DFT results

- TaCl5/(2×1)-O/Mo(110) with half a monolayer of threefold-site O, molecularly adsorbed at 0.89 per nm²: rev-vdW-DF2 (remark: at best metastable, as a reacted form is lower in r2SCAN+rVV10) shortest bond from adsorbate Ta to surface O 1.98 Å